Computed values

With TPSS, we obtain for Mo2NbS8W (Pmm2, no. 25) (remark: doubtful) a density of states within about 0.4 eV of the Fermi level of 0.235 states/eV per atom.
With GGA-PBE, we obtain for Sn2Si6C7Ge (P3m1) (+2.4% biaxial strain in the (0001) plane, other dimensions held) a density of states within about 0.4 eV of the Fermi level of 0.091 states/eV per atom and a mean in-plane stress, positive in tension of 7.529 GPa.
With DFT-LDA, we obtain for Co2Fe3Ni (P2/m, no. 10) a density of states within about 0.4 eV of the Fermi level of 0.980 states/eV per atom, a spin polarisation near the Fermi level of -64.10 % and a largest spin moment on one atom of 2.707 μB.
With GGA-PBEsol, we obtain for C5Ge6Si (Cm, no. 8) (P = 12 GPa) a density of states within about 0.4 eV of the Fermi level of 0.186 states/eV per atom.
Calculations on Mo6Te8Tl (R-3, no. 148) (lattice parameters set to Mo6TlSe8 values) with r2SCAN meta-GGA yield a density of states within about 0.4 eV of the Fermi level of 0.397 states/eV per atom.
With GGA-PBE, we obtain for HfN6Nb2V3 (P3m1, no. 156) (+1% strain applied along the [11-20] axis) a density of states within about 0.4 eV of the Fermi level of 0.401 states/eV per atom, an energy relative to the unstrained cell of 1.324 meV/atom and a uniaxial stress, positive in tension of 4.535 GPa.
Calculations on N8Nb5Ta2V (P3m1, no. 156) with revPBE yield a density of states within about 0.4 eV of the Fermi level of 0.408 states/eV per atom.
With GGA-PBEsol, we obtain for Co4Fe3Ni5 (P2/m, no. 10) a density of states within about 0.4 eV of the Fermi level of 0.905 states/eV per atom, a spin polarisation near the Fermi level of -41.78 % and a largest spin moment on one atom of 2.651 μB.
Calculations on Pb4Te3S (Cmmm) with WC yield a density of states within about 0.4 eV of the Fermi level of 0.317 states/eV per atom.
Calculations on O4TiV (Pnc2, no. 30) (-2% strain applied along the [001] axis) with GGA-PBEsol yield a density of states within about 0.4 eV of the Fermi level of 0.418 states/eV per atom, a spin polarisation near the Fermi level of 91.49 %, a largest spin moment on one atom of 0.936 μB, an energy relative to the unstrained cell of 3.082 meV/atom and a uniaxial stress, positive in tension of -4.832 GPa.
With LAK, we obtain for C8NbSi7 (P3m1, no. 156) a density of states within about 0.4 eV of the Fermi level of 0.111 states/eV per atom.
Calculations on Al2C4Ti3V3 (P-3m1, no. 164) with LAK yield a density of states within about 0.4 eV of the Fermi level of 0.366 states/eV per atom.